{"compound": "ordered AlAs₀.₅Sb₀.₅", "space_group": "#156", "system": "point defect V_Sb⁰ (site 1 of 2), 32-atom simulation cell", "method": "r2SCAN", "largest spin moment on one atom [μB]": 0.192}
{"compound": "DyAl3", "system": "(111) film, about 7 Å thick, with La for the outermost Dy", "method": "PBEsol", "remark": "doubtful", "spin polarisation near the Fermi level [%]": -38.71}
{"compound": "Bi₂Mn₂Ba", "space_group": "#139", "system": "point defect Sb_Bi, substitution level 1/10", "method": "HSE06", "remark": "not the ground state", "net spin moment of the cell [μB]": 49.24, "largest spin moment on one atom [μB]": 4.485}
{"compound": "SnCu₂Ca₂(010) surface", "space_group": "#15", "system": "d_slab = 11.2 Å", "method": "PBEsol", "density of states within about 0.4 eV of the Fermi level [states/eV per atom]": 0.448}
{"compound": "RuBiO4", "space_group": "P21/c", "system": "(001) surface, 7.3 Å film", "method": "PBEsol", "density of states within about 0.2 eV of the Fermi level [states/eV per atom]": 0.503}
{"compound": "LaN₂", "space_group": "#139", "method": "vdW-DF-cx", "density of states within about 0.4 eV of the Fermi level [states/eV per atom]": 0.585}
{"compound": "WAlN2", "space_group": "P3m1", "system": "neutral W-on-Al antisite (site 1 of 2), 32-atom cell, from the pure elements", "method": "PET-OMat-S (machine-learned potential)", "formation energy [eV]": 2.72}
{"compound": "indium sulphide", "space_group": "#55", "system": "2D slab, 2L", "method": "r²SCAN+D3(BJ)", "mean distance to the nearest neighbour [Å]": 2.489, "height between the outermost atoms [Å]": 8.233, "mean spacing of the layers [Å]": 4.843}
{"compound": "Co₃Ru(101̄0) surface", "space_group": "#164", "system": "d_slab = 11.1 Å", "method": "mBEEF", "work function [eV]": 4.76}
{"compound": "ordered Ta₀.₅Nb₂.₅Ir", "space_group": "#115", "system": "point defect Hf_Nb (site 2 of 2), substitution level 1/20", "method": "PET-OMat-S (machine-learned potential)", "substitution energy [eV]": -0.04}
{"compound": "Al₂NiLu(001) surface", "space_group": "#63", "system": "d_slab = 16.9 Å", "method": "r²SCAN+rVV10", "work function [eV]": 4.09}
{"compound": "Zr4Ag", "space_group": "I4/mmm", "system": "neutral Zr interstitial, 25-atom cell", "method": "PBEsol", "density of states within about 0.4 eV of the Fermi level [states/eV per atom]": 1.029}
{"compound": "AgHg2InS4", "space_group": "I-42m", "method": "PBEsol", "formation energy [eV per atom]": -0.30}
{"compound": "Cu₃NiPt₂(100) surface", "space_group": "#12", "system": "d_slab = 11.7 Å", "method": "r2SCAN", "surface energy [J/m²]": 2.08}
{"compound": "BiKSeTe(112̄0) surface", "space_group": "#160", "system": "d_slab = 8.7 Å", "method": "HISS+SOC", "computed band gap [eV]": 1.73}
{"compound": "Sn₂Ge₄Te₅S", "space_group": "#6", "method": "r2SCAN", "remark": "doubtful: it includes the strain energy of another functional's geometry", "formation energy [eV per atom]": -0.09}